Calculated properties

With r2SCAN+rVV10, we obtain for Sn4TeS3 (space group Pm) (at T = 300 K) a median free path ℓ of the phonons that carry heat of 8.5 nm, a thermal-conductivity-weighted median phonon group velocity of 1.4 km s⁻¹ and a median relaxation time of heat-carrying phonons of 6.4 ps.